When rhombohedral Cu2Cr3TaS8 (space group R-3m) is calculated with DFT (r2SCAN), the cohesive energy Ec including the spin-orbit interaction is 4.48 eV atom⁻¹.

When weberite-type La3TaO7 (space group Cmcm) is calculated with DFT (r2SCAN), the cohesive energy Ec including the spin-orbit interaction is 7.18 eV atom⁻¹.

We ran DFT (r2SCAN) on scheelite-type HfSiO4 (space group I41/a) and found that its cohesive energy Ec including the spin-orbit interaction is 7.05 eV atom⁻¹.

When rhombohedral Sc6IrO12 (space group R-3) is calculated with DFT (r2SCAN), the cohesive energy Ec including the spin-orbit interaction is 6.59 eV atom⁻¹.

We ran DFT (r2SCAN) on orthorhombic Hf2ZrN4 (space group Cmcm) and found that its cohesive energy Ec including the spin-orbit interaction is 7.11 eV atom⁻¹.

We ran DFT (r2SCAN) on TaO2F (space group Imma) and found that its cohesive energy Ec including the spin-orbit interaction is 6.76 eV atom⁻¹.

We ran DFT (r2SCAN) on HfZr2N4 (space group Cmcm) and found that its cohesive energy Ec including the spin-orbit interaction is 6.96 eV atom⁻¹.